Q: What does DFT-HSE06 give for the (101) surface of MnRh2Al3 (P4/mmm) (11.2 Å film) (remark: doubtful: it includes the strain energy of another functional's geometry)?
A: The surface energy is 2.19 J/m².

Q: What does DFT (LDA) give for a (11-20)-oriented Al1 C2 Nb4 P1 surface (P-6m2) (film thickness 7.9 Å) (remark: doubtful: it includes the strain energy of another functional's geometry)?
A: The surface energy is 2.99 J/m².

Q: What does r2SCAN+SOC give for a (11-20)-oriented As1 Ba1 Ge1 surface (P-6m2) (film thickness 18.3 Å) (remark: doubtful: it includes the strain energy of another functional's geometry)?
A: The surface energy is 0.12 J/m².

Q: What does DFT-r2SCAN give for a (010)-oriented Nb1 Ni1 P1 Zr1 surface (P2_1/m) (film thickness 7.1 Å)?
A: The surface energy is 2.40 J/m².